Computed values

At the rev-vdW-DF2 level, the reaction Ti(N(CH3)2)3Cp(NH)* → Ti(N(CH3)2)3(Cp)* + NH* on N/Ti-terminated TiN(100) (remark: this method missed its lab check; a much lower path may exist) shows a barrier height from the adsorbed reactant to the transition state of 1.96 eV.
At the r2SCAN level, an O atom (bonded to 2 Ga and 1 Zn; 3.80 Å from the defect) at interstitial H (charge -1; as a hydroxyl; nearest metals Zn at 2.3 Å, Zn at 2.3 Å, Zn at 2.6 Å, Zn at 2.7 Å and In at 2.8 Å) in amorphous InGaZnO_x (In/Ga/Zn molar ratio 1/3/6) (remark: such values missed their lab check; a learned potential made the glass; metals trap two of the electrons, and in HSE06 such forms are almost never as stable as charge +1) shows an oxygen-17 quadrupolar coupling C_Q of 5.23 MHz and a ηQ of 0.72.
At the HSE06 on r2SCAN geometries level, the 60 Zn atoms in non-crystalline In-Zn oxide of metal composition In:Zn = 1:5 (quenched sample no. 4, free of defects) (remark: such values missed their lab check; a learned potential made the glass) shows a mean absolute ⁶⁷Zn quadrupolar coupling constant C_Q over all sites of 20.6 MHz, a mean absolute ⁶⁷Zn quadrupolar coupling constant C_Q over the 50 sites coordinated by 4 O atoms of 21.1 MHz and a mean absolute ⁶⁷Zn quadrupolar coupling constant C_Q over the 9 sites coordinated by 5 O atoms of 14.0 MHz.
According to HSE06 ΔSCF, a Hf atom (bonded to 5 O at 1.95 to 2.16 Å and 1 H at 2.04 Å; bonded to the added H; 0.6 Å into the amorphous HfO2 from the interface) at an O vacancy with added H (charge -1; 1.5 Å into the amorphous HfO2 from the interface) in a stack of amorphous HfO2 on amorphous SiO2 (remark: atoms' shifts narrowly missed their lab check; one small model of the interface; the frozen core made Hf's shifts 21% too large in test molecules) has a Hf 4f chemical shift from the average binding energy in the bulk-like region of the amorphous HfO2 in the absence of the defect of -0.23 eV.
At the TASK on r2SCAN geometries level, Ca-doped GaSb (F-43m, 5.5×10²⁰ cm⁻³, 3.12% of Ga sites substituted) (neutral dopant array, unrelaxed cell (undoped r2SCAN+rVV10 lattice), site symmetry 3m, SOC off) (remark: not checked against measurements; another form is close in energy, and other methods may prefer it) shows a VBM shift upon doping, with host-core alignment of 0.110 eV, an unfolded weight at the valence band edge Ev of 92 %, a VBM weight on Ca of 0.6 %, an EC(doped) − EC(undoped) with the host cores aligned of 0.103 eV, a Bloch spectral weight of the CB edge of 89 % and a proportion of the CBM wavefunction residing on Ca of 0.1 %.
According to HISS, a nearest-neighbor N_O–Ta_Hf pair in monoclinic HfO2 in P21/c, no. 14 (4-fold Hf-coordinated O site, mean distance 2.20 Å, total magnetic moment 0 μB for q = 0 and 1 μB for q = -1) (remark: such barriers missed their lab check, and real ones can be far lower) has a Marcus barrier for electron capture in charge state 0 of 0.00 eV.
At the r2SCAN level, a substrate-free layer, 3.02 nm thick, parallel to the (111) plane of ScAl in Pm-3m, no. 221 (thickness 31 atomic layers, two Al-terminated surfaces, T = 300 K, I ∥ [10-1], resolved by atomic-sphere weights) shows a layer-resolved ballistic conductance fraction (layer 1 from the top, Al plane) of 1.4 %, a layer-resolved ballistic conductance fraction (layer 2 from the top, Sc plane) of 5.0 %, a layer-resolved ballistic conductance fraction (layer 3 from the top, Al plane) of 0.3 %, a layer-resolved ballistic conductance fraction (layer 4 from the top, Sc plane) of 4.9 %, a layer-resolved ballistic conductance fraction (layer 5 from the top, Al plane) of 0.6 % and a layer-resolved ballistic conductance fraction (layer 6 from the top, Sc plane) of 5.3 %.
At the HSE06 level, Sc on Hf's site in HfZrO4 in Pc (polar orthorhombic phase, Hf and Zr in alternate (001) planes, charge 0, spin 1/2, about C1 symmetry, nucleus: Sc with 7 O at 2.11 to 2.32 Å, part of the defect, 2.16 Å from the atom with the most spin) (remark: not checked against measurements; a lower, rearranged state exists) shows a ⁴⁵Sc quadrupolar coupling constant CQ of 9.20 MHz and a quadrupolar asymmetry parameter ηQ of 0.84.
At the r2SCAN ΔSCF level, S on As's site next to Zn on Ga's site in zinc-blende GaAs in F-43m (charge 0, atom: As with 1 Zn at 2.43 Å and 3 Ga at 2.43 to 2.44 Å, 2.4 Å from the defect) (remark: such values missed their lab check; one k-point can split like atoms by about 0.3 eV) shows an As 3d BE shift vs. pristine crystal of -0.27 eV, an As 3d initial-state CLS vs. defect-free bulk of -0.30 eV and a final-state contribution to the As 3d core-level shift relative to the perfect crystal of 0.03 eV.
At the r2SCAN+rVV10 level, a gain peak (mostly the symmetric C-H stretch of CH3 bonded to N; the lower in wavenumber of 2 such) in the infrared difference spectrum (after less before, reacting groups only, field normal to the surface, 20 cm-1 line width) of the step Hf(NMe2)4 → Hf(NMe2)3* + NMe2* on clean GaN(10-10) (in-plane cell area of 1.0 nm²) (remark: the product may have lower forms) shows a harmonic normal-mode frequency of 2920 cm⁻¹.
According to r2SCAN, a substrate-free layer, 0.8 nm thick, parallel to the (010) plane of Ru2Si in Pnma, no. 62 (4 atomic layers thick, [100] transport direction, T = 300 K) (remark: not checked against measurements) has a Sharvin conductance per unit width of 3.18 G₀/nm, an area-normalized ballistic conductance of 0.307 ×10¹⁵ S/m², a ballistic conductance per area normalized to the bulk value of 0.613 and a conductivity ratio σ/σ_bulk assuming equal, constant relaxation times of 0.464.
According to RPBE on r2SCAN geometries, vanadium in place of an tungsten atom in amorphous W36Si14N50 (mean of the per-site values) (remark: not checked against measurements; a learned potential made the glass; some hops differ from the host atom's; sites were chosen for an easy hop of the host's atom) has an impurity–vacancy binding energy with a neighboring V_W (positive values mean attraction) of -0.14 eV.
At the ωB97M-V/SMD//B3LYP-D4 level, the second transition state in the aqueous oxidation of the Si-H bond of Si(SiH3)3-H (a cluster model of silicon) by HO2⁻ (2 further explicit waters, etchant at 1 mol/L, multistep oxidation; at this point: H-O forms, Si-H breaks, O-O breaks and H transfer) (remark: probably too high, as this functional overestimates saddles with a long O-O bond) shows a Si-H Wiberg bond order (bond to the leaving group) of 0.57, a partial charge on the central Si from IAO population analysis of 0.40 e and an IAO-derived partial atomic charge on the H being displaced of -0.09 e.
According to r2SCAN, an added Zn atom in a-GeO2 (cell average, taking the minimum-energy configuration from each cell) (remark: not checked against measurements; a learned potential made the glass) has an E(0/2+) - E_VBM of 2.19 eV.
At the r2SCAN ΔSCF on r2SCAN+rVV10 geometries level, a surface Ga atom (bonded to 3 O, and to F of the adsorbate; 0.1 Å below the adsorbate-free surface's top heavy atom) beside reacted hexafluorobutadiene (split into F (on Ga) and C4F5 (on Ga and O)) on bare β-Ga2O3(010) (coverage 0.73 per nm²) (remark: its lab check passed, but had no case like this; the surface is metastable, as it has a lower form; other products may be lower) shows a Ga 2p3/2 core-level shift with respect to the substrate line of 0.06 eV, a Ga 2p3/2 core-level shift excluding final-state screening, relative to the same line of the substrate of -0.21 eV and a Ga 2p3/2 XPS shift due to final-state effects, measured from the substrate's own peak of 0.27 eV.
At the HSE06-D3(BJ)//r2SCAN+rVV10 level, the reaction Sc(C2H5)* + F* + Zn(C2H5)2(g) → Sc(C2H5)2* + ZnF(C2H5)(g) at a top Sc atom (originally bonded to 5 F) on ScF3(100) slab at its fivefold-coordinated site (surface area of 1.62 nm² per cell) (remark: not checked against measurements; includes a rearrangement of the surface) shows a reaction energy of the ligand's uptake of 1.38 eV.
At the r2SCAN molecular dynamics level, one impact of a neutral 35 eV Ar atom on rearranged form of amorphous Al2O3 with F (incident along the normal, aimed at a point 0.1 Å from the highest atom, which is F, on a line that passes 0.07 Å from F 1.3 Å above the top and 0.98 Å from Al at the top, slab at 0 K, depths below the host's highest atom, negative above it) (remark: one trajectory, not a mean; a learned potential made the glass) shows a kinetic energy of the target slab 51.5 fs into the simulation of 21.27 eV, a kinetic energy of the target slab 75.9 fs into the simulation of 13.30 eV, a kinetic energy of the target slab 149.3 fs into the simulation of 10.68 eV, a kinetic energy of the target slab 175.1 fs into the simulation of 11.97 eV, a kinetic energy of the target slab 199.8 fs into the simulation of 11.69 eV and a kinetic energy of the target slab 251.7 fs into the simulation of 12.25 eV.
At the r2SCAN ΔSCF on r2SCAN+rVV10 geometries level, a surface O atom (bonded to H and Si, and to Y of the adsorbate; donating an H bond to O; 0.1 Å below the adsorbate-free surface's top heavy atom) beside the adsorbed product of the step O-H* + Y(MeCp)3 → O-Y(MeCp)2* + MeCpH on α-cristobalite SiO2(101) with 4.9 single silanols per nm² (coverage 0.61 per nm²) (remark: its lab check passed, but had no case like this; the product may have lower forms) shows a binding energy Eb of the oxygen 1s level with respect to the vacuum level of the surface without adsorbates (calibrated to one measured line) of 539.07 eV, an O 1s core-level shift with respect to the substrate line of 1.10 eV, an O 1s core-level shift excluding final-state screening, relative to the same line of the substrate of 1.02 eV and an O 1s XPS shift due to final-state effects, measured from the substrate's own peak of 0.08 eV.
According to r2SCAN, interstitial O in amorphous InGaZnO4 of low density (5.24 g/cm³) (at a site where it rests at charge 0 as a peroxide ion, with O bonded to Ga at 1.91 Å, Ga at 1.95 Å, and O bonded to In at 2.17 Å) (remark: a learned potential made the glass; not checked against measurements, and a related check on crystals missed; a single hole may be bound too weakly; one site in one model; a lower form of another sort isn't counted) has an effective electron correlation energy (U) of -0.71 eV.
At the r2SCAN on HSE06 geometries level, a nearest-neighbor B_Si–Cl_C pair in 4H-SiC (4H polytype, charge -1, spin 1/2, on the hexagonal site of C and the quasi-cubic site of Si, about C1 symmetry, nucleus: C with 4 Si at 1.83 to 1.90 Å, 1.83 Å from the atom with the most spin) shows a spin-up minus spin-down electron count in the atom's Voronoi cell of 0.031 electrons.
At the binary-encounter-Bethe (BEB) theory on G0W0 levels//ωB97X-D3(BJ) level, gaseous GaMe2(CF3) (name: dimethyl(trifluoromethyl)gallium) (remark: not checked against measurements) shows a kiz (Maxwellian, Te = 2 eV) of 1.6e-16 m³/s, a kiz (Maxwellian, Te = 3 eV) of 1.6e-15 m³/s, a kiz (Maxwellian, Te = 5 eV) of 1.3e-14 m³/s and a kiz (Maxwellian, Te = 10 eV) of 7.9e-14 m³/s.
According to ωB97M-V/C-PCM//B3LYP-D4, the oxalic-acid wet-etch step cleaving the Hf-O bond of Hf(OH)3-OHf(OH)3, a cluster representing HfO2, in water (3 additional explicit H₂O, etchant at 1 mol L⁻¹, path starting with binding of the new group at the metal center) (remark: this method missed its lab check; the metal has fewer neighbors than in many solids, so may react far more easily than its film; the metal may hold too few waters; ωB97M-V's barriers on metals are below measured ones; forms with a further bridge, which can be much lower, were left out) has an activation free energy at 25 °C (largest rise from the reactants or any earlier minimum, on or off the pathway) of 54.5 kJ mol⁻¹ and a common logarithm of the transition-state theory (TST) rate per bond per second in 1 molar etchant at 25 °C of 3.2.
According to r2SCAN+rVV10, WSSe bilayer sliding from AbA BcB to AbA CaC stacking, lower layer S-W-Se and upper layer Se-W-S from the bottom (biaxial strain ε = -2%, site order: bottom to top, uppercase = anion) (remark: not checked against measurements) has a Frenkel-Kontorova shear soliton energy of 0.914 eV/nm, a tensile domain wall energy (Frenkel-Kontorova model) of 1.444 eV/nm and a tensile DW width (FK model) of 8.14 nm.
At the HSE06 at r2SCAN's lattice level, N on P's site next to O on P's site in zinc-blende GaP in F-43m (charge -1, C1 symmetry, local vibrational mode: the 3rd highest of 5) (remark: the cell may be too small) shows a vibrational wavenumber in the harmonic approximation using a cell with 64 sites and a single k point of 493 cm⁻¹.
According to r2SCAN+rVV10//rev-vdW-DF2, the reaction 5 MoCl5(g) + 37 SiHCl3(g) → Mo5Si3(s) + 34 SiCl4(g) + 37/2 H2(g) (remark: this method missed its lab check, putting depositions too far uphill) has an electronic energy change of the reaction, ΔE of -19.10 eV, a ΔG at 200 °C with each gas at 1 bar of -21.80 eV, a ΔG at 300 °C with each gas at 1 bar of -22.20 eV and a ΔG at 400 °C with each gas at 1 bar of -22.62 eV.
According to r2SCAN molecular dynamics, one impact of a neutral 5 eV H atom on F- and NH-containing amorphous Si3N4 after atomic rearrangement (θi = 0°, b = 1.77 Å from H at +0.7 Å and 1.30 Å from N at 0 Å relative to the top, T_slab = 0 K, depth positive below the host's top atom and negative above) (remark: one trajectory, not a mean; a learned potential made the glass) has a kinetic energy (KE) of the bombarding particle after 12.4 fs of 1.51 eV, a kinetic energy (KE) of the bombarding particle after 14.7 fs of 2.87 eV, a kinetic energy (KE) of the bombarding particle after 19.4 fs of 4.28 eV, a kinetic energy (KE) of the bombarding particle after 26 fs of 4.00 eV, a kinetic energy (KE) of the bombarding particle after 33.1 fs of 4.10 eV and a kinetic energy (KE) of the bombarding particle after 37.5 fs of 4.33 eV.
According to r2SCAN, an O atom (bonded to 2 In and 1 Ga; 3.40 Å from the defect) at an O vacancy (charge 0; the missing O was bonded to 2 In and 1 Ga; nearest metals In at 1.6 Å, Ga at 1.6 Å, In at 2.3 Å, In at 3.2 Å and Ga at 3.5 Å) in non-crystalline In-Ga oxide of metal composition In:Ga = 3:1 (remark: such values missed their lab check; a learned potential made the glass) has an oxygen-17 quadrupolar coupling C_Q of 4.14 MHz and a ηQ of 0.29.
According to TASK, interstitial O near the Al2O3/Al0.25Ga0.75N(0001) interface (interface 1: Ga-polar Al0.25Ga0.75N (0001) vs. amorphous Al2O3, site 3.8 Å inside the Al2O3, bonded to 2 Al + 1 O when charged 0, to 3 Al when charged -2) (remark: one site in one model; a metastable level in HSE06; the same calculation in HSE06 missed its lab check) has an ε(0/-1) − E_VBM, Al0.25Ga0.75N of 0.85 eV and an ε(-1/-2) − E_VBM, Al0.25Ga0.75N of 0.85 eV.
According to HSE06 ΔSCF on r2SCAN+rVV10 geometries, a C atom (in C3H9Si; bonded to 3 H and Si; one of 3 alike) of reacted SiMe3Cl (split into C3H10OSi (with OH from the slab, with no bond to the surface) and Cl (on Zn)) on wurtzite ZnO(10-10) hydroxylated to 3.0 terminal and 3.0 bridging OH plus 3.0 adsorbed H2O per nm² (surface coverage 0.75 nm⁻²) (remark: not checked against measurements; other products may be lower) has a shift of the carbon 1s binding energy from that of carbon bonded to 3 H and one Si in trimethylsilyl chloride vapour of -1.21 eV.
At the RPBE//rev-vdW-DF2 level, SiH3* on Si-terminated NbSi2(10-12) precovered by CH3* at 7.8 nm⁻² (in-plane cell area 1.53 nm²) (remark: the same calculation in rev-vdW-DF2 missed its lab check on clean surfaces; the surface itself rearranges; the layer rearranges into a higher form than its reference, and a lower one may exist; may include a further rebuilding of the surface) shows a formation energy ΔEf with respect to gaseous SiH4 and H2 of 0.35 eV and an adsorption energy relative to that on the clean surface (positive = destabilized) of 0.75 eV.
At the r2SCAN+rVV10 level, (111)-oriented polar orthorhombic Hf0.5Zr0.5O2 (space group Pca2_1) between short-circuited (0001)-oriented ruthenium electrodes (6 cation planes thick, ordered alloy, hcp Ru strained to fit the film, abrupt single-domain model, polarization counted from cubic fluorite, with V in place of all the outermost cations and 1/2 O added for each outermost cation at its top interface, polarized toward the top interface, at the interface that the polarization points toward) (remark: not checked against measurements; the film became distorted at an interface; the film reconstructed here) shows an interplanar distance from the film's interfacial cation layer to the nearest electrode plane of 2.96 Å, a buckling of the first electrode layer of 0.09 Å, a Bader charge per unit area of the electrode half nearer the interface of 2.79 e/nm², a mean QTAIM charge of the outermost O atoms in the film of -1.02 e and a maximum vertical offset Δz of the film's O from its outermost cations (positive toward the electrode) of 1.16 Å.
At the ωB97M(2) with measured sublimation enthalpies level, the reaction WBr5(g) + 5/4 N2H4(g) → W(s) + 5/4 N2(g) + 5 HBr(g) (remark: the same calculation in ωB97M-V missed its lab check) shows a ΔrH(298 K) of -0.50 eV.